First-principles data

Zr4CN3 (R-3m) was studied in DFT (r2SCAN), where its spin polarization P of the electric current (P < 0 for minority spin) equals 0.00 %, its min. plasma freq. over all directions equals 5.97 eV, its largest principal plasma frequency equals 7.17 eV, its electron mean free path–resistivity product λρ_0 equals 9.8 10⁻¹⁶ Ω m², its ρλ along the best axis equals 8.9 10⁻¹⁶ Ω m² and its resistivity × electron MFP, worst axis equals 12.1 10⁻¹⁶ Ω m².

MgNiCu (Cmcm) was studied in DFT (r2SCAN), where its spin polarization P of the electric current (P < 0 for minority spin) equals 0.00 %, its min. plasma freq. over all directions equals 4.97 eV, its largest principal plasma frequency equals 5.98 eV, its electron mean free path–resistivity product λρ_0 equals 10.9 10⁻¹⁶ Ω m², its ρλ along the best axis equals 8.8 10⁻¹⁶ Ω m² and its resistivity × electron MFP, worst axis equals 14.5 10⁻¹⁶ Ω m².

Co2Al3 (I4/mmm) was studied in DFT (r2SCAN), where its spin polarization P of the electric current (P < 0 for minority spin) equals 0.00 %, its min. plasma freq. over all directions equals 1.48 eV, its largest principal plasma frequency equals 4.43 eV, its electron mean free path–resistivity product λρ_0 equals 20.5 10⁻¹⁶ Ω m², its ρλ along the best axis equals 15.1 10⁻¹⁶ Ω m² and its resistivity × electron MFP, worst axis equals 75.3 10⁻¹⁶ Ω m².

Within DFT (r2SCAN), KCu6P2 (P4/mmm) is found to have a spin polarization P of the electric current (P < 0 for minority spin) of 0.00 %, a min. plasma freq. over all directions of 1.27 eV, a largest principal plasma frequency of 5.58 eV, an electron mean free path–resistivity product λρ_0 of 15.7 10⁻¹⁶ Ω m², a ρλ along the best axis of 10.8 10⁻¹⁶ Ω m² and a resistivity × electron MFP, worst axis of 209.0 10⁻¹⁶ Ω m².

Within DFT (r2SCAN), MAX-phase V2GaC is found to have a spin polarization P of the electric current (P < 0 for minority spin) of 0.00 %, a min. plasma freq. over all directions of 2.84 eV, a largest principal plasma frequency of 4.48 eV, an electron mean free path–resistivity product λρ_0 of 11.8 10⁻¹⁶ Ω m², a ρλ along the best axis of 10.0 10⁻¹⁶ Ω m² and a resistivity × electron MFP, worst axis of 18.7 10⁻¹⁶ Ω m².

Within DFT (r2SCAN), V2B3 (Cmcm) is found to have a spin polarization P of the electric current (P < 0 for minority spin) of 0.00 %, a min. plasma freq. over all directions of 4.03 eV, a largest principal plasma frequency of 5.07 eV, an electron mean free path–resistivity product λρ_0 of 10.3 10⁻¹⁶ Ω m², a ρλ along the best axis of 8.2 10⁻¹⁶ Ω m² and a resistivity × electron MFP, worst axis of 13.2 10⁻¹⁶ Ω m².

Within DFT (r2SCAN), NbRu (P4/mmm) is found to have a spin polarization P of the electric current (P < 0 for minority spin) of 18 %, a min. plasma freq. over all directions of 6.31 eV, a largest principal plasma frequency of 7.10 eV, an electron mean free path–resistivity product λρ_0 of 5.9 10⁻¹⁶ Ω m², a ρλ along the best axis of 5.3 10⁻¹⁶ Ω m² and a resistivity × electron MFP, worst axis of 6.2 10⁻¹⁶ Ω m².

Within DFT (r2SCAN), η2-CuAl is found to have a spin polarization P of the electric current (P < 0 for minority spin) of 0.00 %, a min. plasma freq. over all directions of 5.78 eV, a largest principal plasma frequency of 7.15 eV, an electron mean free path–resistivity product λρ_0 of 12.4 10⁻¹⁶ Ω m², a ρλ along the best axis of 11.0 10⁻¹⁶ Ω m² and a resistivity × electron MFP, worst axis of 16.2 10⁻¹⁶ Ω m².